{"formula": "Mn2FeP2", "sg": "P-4m2, #115", "xc": "r2SCAN", "maximum magnetic moment on an individual atom [μ_B]": 3.00, "saturation magnetization [T]": 0.72, "absolute DOS spin polarization at E_F [%]": 39, "energetic preference for ferromagnetism over the lowest-lying alternative ordering [meV per magnetic atom]": -36}
{"formula": "Ba2Mg2SnN4", "sg": "Ibam, #72", "case": "start: r²SCAN", "xc": "GW (G0W0 from r²SCAN)", "calculated energy gap [eV]": 2.91}
{"formula": "Mo3Tc", "sg": "Fm-3m, #225", "xc": "PBEsol with the coupling to phonons", "electronic heat capacity coefficient γ_el [mJ/(mol K²)]": 24.90}
{"formula": "K2InGaTe4", "sg": "I-42m, #121", "xc": "r²SCAN+rVV10", "enthalpy of formation [eV atom⁻¹]": -0.86}
{"formula": "RhPt4SnP", "sg": "P4/mmm, #123", "xc": "PBEsol", "volume per atom [Å3/atom]": 15.3}
{"formula": "NaGa2Ge2", "sg": "P-3m1", "xc": "PBE", "volume per atom [Å3/atom]": 23.1}
{"formula": "La4Zn3As8", "sg": "P-42m, #111", "xc": "r²SCAN+rVV10", "max. eigenvalue of the ω_p tensor [eV]": 5.44, "plasma frequency spread Δω_p (max − min) [eV]": 4.28}
{"formula": "LuAc2AlO6", "sg": "Fm-3m, #225", "xc": "r2SCAN", "net magnetization [μB/atom]": 0.00}
{"formula": "NaCaI3", "sg": "R3c, #161", "xc": "r²SCAN+rVV10", "electron effective mass m* [m0]": 0.88}
{"formula": "Os2VGa", "sg": "Fm-3m, #225", "xc": "HSE06 with spin-orbit coupling", "HSE06+SOC band gap [eV]": 0.00, "E_inv (HSE06, negative for inverted bands) [eV]": 0.28}
{"formula": "ThHf(CN2)N2", "sg": "Cmcm, #63", "xc": "r2SCAN", "volume per atom [Å3/atom]": 13.6}
{"formula": "Ba2OIF", "sg": "Cmme", "xc": "r²SCAN+rVV10", "density [g cm⁻³]": 5.19, "energy relative to competing phases [meV per atom]": -50, "atomisation energy per atom [eV atom⁻¹]": 5.06}
{"formula": "Ge2P2Se6", "sg": "R-3", "xc": "r²SCAN+rVV10", "calculated energy gap [eV]": 1.19}
{"formula": "SrPtGa4Si2", "sg": "R-3m", "xc": "r²SCAN+rVV10", "density [g cm⁻³]": 6.36, "energy relative to competing phases [meV per atom]": 103, "atomisation energy per atom [eV atom⁻¹]": 4.14, "total DOS at the Fermi energy [per eV per atom]": 0.22}
{"formula": "Li4BaAl", "sg": "Cmcm, #63", "xc": "r2SCAN", "density [g cm⁻³]": 1.97, "energy relative to competing phases [meV per atom]": 85, "atomisation energy per atom [eV atom⁻¹]": 1.99}
{"formula": "Ca3Zn3W2O12", "sg": "Ia-3d, #230", "xc": "r2SCAN", "net magnetization [μB/atom]": 0.00}
{"formula": "indium(II) telluride", "sg": "P6_3/mmc, #194", "xc": "r2SCAN", "largest principal effective mass of holes [m0]": 1.07, "separation ΔE between the top valence band and the next lower band at the hole band edge [eV]": 1.00, "minimum energy separation to the next conduction band for states near the CBM [eV]": 0.58, "minimum VB1–VB2 splitting over states near the VBM [eV]": 0.87, "average intralayer effective mass of electrons at the r²SCAN level [m0]": 0.31, "measured": "InTe (tetragonal, I4/mcm): hole mass = 0.26 m_e"}
{"formula": "TlIrBr6", "sg": "R-3, #148", "xc": "PBE with spin-orbit coupling", "E_inv (PBE, < 0 if inverted) [eV]": -0.07}
{"formula": "RbTeO2F", "sg": "P2_1/m, #11", "xc": "r2SCAN", "calculated Kane energy E_P of the lowest direct interband transition [eV]": 0.71}
{"formula": "LuBeF5", "sg": "C2/c, #15", "xc": "r2SCAN", "enthalpy of formation [eV atom⁻¹]": -3.96}
{"formula": "LiY2AgS4", "sg": "C2/m", "case": "temperature: 300", "xc": "self-consistent phonons (a learned potential corrected by PBEsol, on DFT's structure as the potential relaxed it when warm)", "lowest static phonon frequency in the superlattice at room temperature (SCPH, PBEsol-corrected potential) [cm-1]": 15, "static SCPH frequency of the lowest cell-doubling mode at room temperature with a PBEsol-corrected potential [cm-1]": 17, "static frequency ω of the lowest-lying q = 0 optical phonon at room temperature by SCPH on a PBEsol-corrected potential [cm-1]": 26, "static SCPH frequency of the lowest Γ-point optical mode (when that mode is polar) at room temperature with a PBEsol-corrected potential [cm-1]": 26, "300 K anharmonicity metric σ including thermal and zero-point fluctuations (SCPH, machine-learned force field corrected to PBEsol)": 0.34, "average atomic volume at room temperature calculated within SCPH on a PBEsol-corrected potential [Å3/atom]": 20.35}
{"formula": "caesium chromium triiodide", "sg": "Pm-3m, #221", "xc": "r²SCAN+rVV10", "net magnetization [μB/atom]": 0.80}
{"formula": "InGaSe2", "sg": "R3m, #160", "xc": "an independent-particle absorption spectrum (r²SCAN+rVV10, shifted to HSE06's gap)", "refractive-index anisotropy at 589 nm": 0.040, "refractive index n (λ = 589 nm)": 2.97, "calculated absorption onset offset E_onset − E_g [eV]": 0.16}
{"formula": "TlSbS2", "sg": "Cm", "xc": "r²SCAN+rVV10", "largest principal effective mass of holes [m0]": 0.25, "separation ΔE between the top valence band and the next lower band at the hole band edge [eV]": 2.24, "minimum energy separation to the next conduction band for states near the CBM [eV]": 1.21, "minimum VB1–VB2 splitting over states near the VBM [eV]": 2.10, "m*_max (electrons and holes, all directions) [m0]": 0.25}